Hg₄TeSO₈ (P2), two-dimensional structure, 2-layer-thick film; r2SCAN+D3(BJ) (remark: doubtful); ionization potential (IP) 8.39 eV
Tl₄InBr₅ (1 1 0) surface (I4/m), 14.6 Å thick layer; HISS+SOC; ionization potential (IP) 5.70 eV
Cs₂SnBr₄I₂ (1 0 0) surface (I4/mmm), 15.9 Å thick layer; HISS; ionization potential (IP) 7.40 eV
AuCoO₂ (112̄0) surface (R3̄m), 10.0 Å thick layer; HSE; ionization potential (IP) 4.81 eV
Cs₂KNiF₆ (1 1 0) surface (Fm3̄m), 9.4 Å thick layer; GGA-PBEsol (remark: doubtful: the cell isn't fully relaxed); ionization potential (IP) 4.99 eV
Ba₂AuP (112̄0) surface (R3m), 11.4 Å thick layer; r²SCAN; ionization potential (IP) 2.89 eV
Ba2SrSb2 (P-3m1), (11-20) surface, 8.6 Å film; r²SCAN; ionization potential (IP) 3.14 eV
GaSF (Pnnm), two-dimensional structure, layer count 1; HSE06+D3; ionization potential (IP) 9.41 eV
LiCaAs, thin (001)-oriented layer, slab thickness of about 8 Å; GGA-PBEsol; ionization potential (IP) 2.70 eV
VSe₂H, Vac_Se⁰ defect in a sheet, simulation box of 48 atoms; vdW-DF-cx; ionization potential (IP) 5.59 eV
SnHgS₂ (112̄0) surface (P3̄m1), 5.4 Å thick layer; GGA-PBEsol; ionization potential (IP) 5.48 eV
SrZnOTe (1 0 0) surface (Cmc2₁), 4.2 Å thick layer; r2SCAN+rVV10; ionization potential (IP) 5.30 eV
CrAsSe (0 0 1) surface (P2₁3), 12.1 Å thick layer; HSE; ionization potential (IP) 5.40 eV
CdZnS₂ (1 1 0) surface (Pna2₁), 10.3 Å thick layer; r²SCAN; ionization potential (IP) 6.08 eV
InGa₄PAs₄ (0 1 0) surface (Imm2), 8.1 Å thick layer; r²SCAN; ionization potential (IP) 5.15 eV
In₃GaAsSb₃ (112̄0) surface (R3m), 8.9 Å thick layer; r2SCAN+D3(BJ); ionization potential (IP) 4.87 eV
CdHg₂Zn₂Se₅ (1 0 0) surface (Imm2), 4.2 Å thick layer; GGA-PBEsol; ionization potential (IP) 5.29 eV
Ga4AlN2As3 (R3m), (11-20) surface, 3.7 Å film; HSE; ionization potential (IP) 5.96 eV
MgCd₂HgTe₄, thin (112̄0)-oriented layer, roughly 9 Å in thickness, outermost Te sites occupied by S; r²SCAN; ionization potential (IP) 5.68 eV
Ag₂SiSe₃ (0 1 0) surface (P2₁/c), 10.3 Å thick layer; r2SCAN+rVV10; ionization potential (IP) 5.67 eV
MgHfPt₂Sb₂ (1 1 0) surface (I4̄2d), 6.7 Å thick layer; HISS; ionization potential (IP) 4.44 eV
SnPo (1 1 0) surface (F4̄3m), 12.7 Å thick layer; rVV10; ionization potential (IP) 4.71 eV
SnAu₂F₈ (P1̄), two-dimensional structure, layer count 1; vdW-DF-cx; ionization potential (IP) 8.91 eV
SrAuP (0 0 1) surface (P2₁3), 13.1 Å thick layer; r2SCAN+SOC; ionization potential (IP) 3.79 eV
Rb2CuAuCl6 (I4/mmm), (100) surface, 14.0 Å film; r²SCAN; ionization potential (IP) 6.10 eV
MgZn₂O₃ (112̄0) surface (P3̄m1), 7.5 Å thick layer; r²SCAN; ionization potential (IP) 4.91 eV
MgZnSe2 (Pmc21), (010) surface, 7.1 Å film; MS0; ionization potential (IP) 6.09 eV
Cs₂SrSn₂Se₄ (0 1 0) surface (C2/m), 4.2 Å thick layer; r²SCAN (remark: doubtful: the cells may differ in a second way, such as a distortion that only some of them made, so their differences needn't come from the stated change); ionization potential (IP) 4.37 eV
WSTe (Pmma), two-dimensional structure, 2-layer-thick film; r2SCAN+D3(BJ); ionization potential (IP) 4.99 eV
BaHfS3 (Pnma), (001) surface, 10.4 Å film; r²SCAN (remark: doubtful: the cells may differ in a second way, such as a distortion that only some of them made, so their differences needn't come from the stated change); ionization potential (IP) 6.05 eV
CaSbO4 (P-1), (110) surface, 11.4 Å film; LDA; ionization potential (IP) 6.34 eV
cesium peroxide (1 1 0) surface (Cmce), 8.0 Å thick layer; HSE; ionization potential (IP) 2.59 eV